Computed values

With r2SCAN meta-GGA, we obtain for the (031) twin boundary of monoclinic HfO2 a smallest Hf-Hf interatomic spacing of 2.93 Å, a shortest hafnium-oxygen distance of 1.98 Å and a smallest O-O interatomic spacing of 2.35 Å.

With r2SCAN meta-GGA, we obtain for the Σ51 (117)[1-10] symmetric tilt grain boundary in rock-salt HfN a smallest distance between two Hf atoms of 3.04 Å, a minimum Hf-N internuclear distance of 2.05 Å and a smallest distance between two N atoms of 2.98 Å.